When Au₂Pd₅Ca (I4/mmm) is calculated with r2SCAN, the Pd 4d orbital occupancy per atom is 9.5, the occupied Pd 4d band center relative to the Fermi level is -2.18 eV, the Au 5d orbital occupancy per atom is 9.7 and the occupied Au 5d band center relative to the Fermi level is -4.20 eV. We ran r2SCAN on Al₂TeO₆ (P321) and found that its O 2p orbital occupancy per atom is 5.1 and its occupied O 2p band centre relative to the VBM is -2.78 eV. When Nb₆UKCl₁₈ (R3) is calculated with r2SCAN+U, the K 3p orbital occupancy per atom is 6.0, the occupied K 3p band centre relative to the VBM is -14.70 eV, the U 6d orbital occupancy per atom is 1.6, the U 5f orbital occupancy per atom is 3.2, the occupied U 5f band centre relative to the VBM is -0.07 eV and the Nb 4d orbital occupancy per atom is 3.7. We ran r2SCAN+rVV10 on C₁₈H₁₈O₄ (P1̄) and found that its C 2p orbital occupancy per atom is 2.8, its occupied C 2p band centre relative to the VBM is -5.02 eV, its H 1s orbital occupancy per atom is 0.7, its occupied H 1s band centre relative to the VBM is -5.64 eV, its O 2p orbital occupancy per atom is 4.5 and its occupied O 2p band centre relative to the VBM is -3.97 eV. We ran r2SCAN on ZnKB₃O₆ (P1̄) and found that its K 3p orbital occupancy per atom is 6.0, its occupied K 3p band centre relative to the VBM is -11.05 eV, its Zn 3d orbital occupancy per atom is 9.9, its occupied Zn 3d band centre relative to the VBM is -3.74 eV, its B 2p orbital occupancy per atom is 1.1 and its occupied B 2p band centre relative to the VBM is -4.88 eV. We ran r2SCAN on In₃RhY₄ (P4/mmm) and found that its In 5p orbital occupancy per atom is 2.3 and its occupied In 5p band center relative to the Fermi level is -2.20 eV. We ran r2SCAN on LaPt2Sb2 (P21/m) and found that its La 5d orbital occupancy per atom is 2.1, its occupied La 5d band center relative to the Fermi level is -2.74 eV, its La 4f orbital occupancy per atom is 0.2, its occupied La 4f band center relative to the Fermi level is -1.81 eV, its Pt 5d orbital occupancy per atom is 9.1 and its occupied Pt 5d band center relative to the Fermi level is -3.75 eV. When Sc₄PTeSe₂ (P2/m) is calculated with r2SCAN, the Te 5p orbital occupancy per atom is 4.6, the occupied Te 5p band center relative to the Fermi level is -4.38 eV, the Se 4p orbital occupancy per atom is 4.8 and the occupied Se 4p band center relative to the Fermi level is -4.81 eV. When WSc₂BiO₈ (Cmmm) is calculated with r2SCAN, the Bi 6s orbital occupancy per atom is 1.4, the occupied Bi 6s band center relative to the Fermi level is -8.75 eV, the Bi 6p orbital occupancy per atom is 1.1, the occupied Bi 6p band center relative to the Fermi level is -5.06 eV, the Sc 3d orbital occupancy per atom is 1.1 and the occupied Sc 3d band center relative to the Fermi level is -3.75 eV. We ran r2SCAN+rVV10 on FeMnTe₂ (P4̄m2) and found that its Mn 3d orbital occupancy per atom is 5.6, its occupied Mn 3d band centre relative to the VBM is -2.86 eV, its Fe 3d orbital occupancy per atom is 6.6, its occupied Fe 3d band centre relative to the VBM is -3.01 eV, its Te 5s orbital occupancy per atom is 1.9 and its occupied Te 5s band centre relative to the VBM is -11.23 eV. When Ag2SnSe2 (C2/c) is calculated with r2SCAN+rVV10, the Ag 4d orbital occupancy per atom is 9.8, the occupied Ag 4d band center relative to the Fermi level is -4.76 eV, the Sn 5s orbital occupancy per atom is 1.9, the occupied Sn 5s band center relative to the Fermi level is -6.44 eV, the Sn 5p orbital occupancy per atom is 1.8 and the Se 4p orbital occupancy per atom is 4.7. When potassium manganese trichloride (P4/mbm) is calculated with r2SCAN+U, the K 3p orbital occupancy per atom is 6.0, the occupied K 3p band centre relative to the VBM is -11.77 eV, the Mn 3d orbital occupancy per atom is 5.2, the occupied Mn 3d band centre relative to the VBM is -2.41 eV, the Cl 3p orbital occupancy per atom is 5.7 and the occupied Cl 3p band centre relative to the VBM is -1.73 eV. We ran r2SCAN+rVV10 on C₈H₂₂N₈NiO₁₀ (P1̄) and found that its Ni 3d orbital occupancy per atom is 8.2, its occupied Ni 3d band centre relative to the VBM is -1.07 eV, its C 2p orbital occupancy per atom is 2.1, its occupied C 2p band centre relative to the VBM is -6.36 eV, its O 2p orbital occupancy per atom is 4.8 and its occupied O 2p band centre relative to the VBM is -4.06 eV. When Ta₂CaN₄ (Cmcm) is calculated with r2SCAN, the Ta 5d orbital occupancy per atom is 2.7, the occupied Ta 5d band centre relative to the VBM is -3.92 eV, the N 2p orbital occupancy per atom is 4.3 and the occupied N 2p band centre relative to the VBM is -2.92 eV. When Sc3Ag3Ge2Si (P-62m) is calculated with r2SCAN, the Sc 3d orbital occupancy per atom is 1.9, the occupied Sc 3d band center relative to the Fermi level is -2.21 eV, the Ag 4d orbital occupancy per atom is 9.7, the occupied Ag 4d band center relative to the Fermi level is -5.70 eV, the Ge 4s orbital occupancy per atom is 1.5 and the occupied Ge 4s band center relative to the Fermi level is -9.18 eV. We ran r2SCAN on Sn₂Pd₂TaY (Pmn2₁) and found that its Y 4d orbital occupancy per atom is 2.1, its occupied Y 4d band centre relative to the VBM is -2.21 eV, its Ta 5d orbital occupancy per atom is 3.8, its occupied Ta 5d band centre relative to the VBM is -2.32 eV, its Pd 4d orbital occupancy per atom is 9.2 and its occupied Pd 4d band centre relative to the VBM is -4.02 eV. We ran r2SCAN on AlCuAu₂ (I4̄m2) and found that its Au 5d orbital occupancy per atom is 9.7, its occupied Au 5d band center relative to the Fermi level is -5.39 eV, its Cu 3d orbital occupancy per atom is 9.8, its occupied Cu 3d band center relative to the Fermi level is -2.81 eV, its Al 3p orbital occupancy per atom is 2.5 and its occupied Al 3p band center relative to the Fermi level is -4.51 eV. We ran r2SCAN+U on LuNiO3 (P21/c) and found that its Lu 5d orbital occupancy per atom is 1.2, its occupied Lu 5d band centre relative to the VBM is -3.62 eV, its Lu 4f orbital occupancy per atom is 14, its occupied Lu 4f band centre relative to the VBM is -2.34 eV, its Ni 3d orbital occupancy per atom is 8.1 and its occupied Ni 3d band centre relative to the VBM is -3.66 eV. We ran r2SCAN+rVV10 on C6H7ClINO4 (P-1) and found that its N 2p orbital occupancy per atom is 3.8, its occupied N 2p band centre relative to the VBM is -8.53 eV, its I 5p orbital occupancy per atom is 4.9, its occupied I 5p band centre relative to the VBM is -1.30 eV, its Cl 3p orbital occupancy per atom is 1.4 and its occupied Cl 3p band centre relative to the VBM is -8.68 eV. When InAgPdCa (F4̄3m) is calculated with r2SCAN, the Pd 4d orbital occupancy per atom is 9.5, the occupied Pd 4d band center relative to the Fermi level is -2.72 eV, the Ag 4d orbital occupancy per atom is 9.8, the occupied Ag 4d band center relative to the Fermi level is -5.20 eV, the In 5s orbital occupancy per atom is 1.4 and the occupied In 5s band center relative to the Fermi level is -5.68 eV. We ran r2SCAN+rVV10 on Y₃La₄S₈ (C2/m) and found that its La 5d orbital occupancy per atom is 2.1, its La 4f orbital occupancy per atom is 0.2, its occupied La 4f band center relative to the Fermi level is -2.94 eV, its Y 4d orbital occupancy per atom is 1.9, its S 3p orbital occupancy per atom is 4.6 and its occupied S 3p band center relative to the Fermi level is -4.51 eV. We ran r2SCAN on MoVP₂ (Imm2) and found that its V 3d orbital occupancy per atom is 4.1, its occupied V 3d band center relative to the Fermi level is -2.51 eV, its Mo 4d orbital occupancy per atom is 5.5, its occupied Mo 4d band center relative to the Fermi level is -3.35 eV, its P 3p orbital occupancy per atom is 3.5 and its occupied P 3p band center relative to the Fermi level is -4.62 eV. We ran r2SCAN+rVV10 on ErPm₂Tl₃Te₆ (C2/m) and found that its Tl 6s orbital occupancy per atom is 1.9, its occupied Tl 6s band centre relative to the VBM is -5.39 eV, its Tl 6p orbital occupancy per atom is 1.0, its Pm 5d orbital occupancy per atom is 1.9, its Er 5d orbital occupancy per atom is 1.9 and its Te 5s orbital occupancy per atom is 1.7. When ordered In₀.₅Al₀.₅Cl₂ (Pnma) is calculated with r2SCAN+rVV10, the In 5s orbital occupancy per atom is 2.0, the occupied In 5s band centre relative to the VBM is -1.51 eV, the In 5p orbital occupancy per atom is 0.6, the Al 3p orbital occupancy per atom is 1.5, the Cl 3p orbital occupancy per atom is 5.4 and the occupied Cl 3p band centre relative to the VBM is -2.44 eV.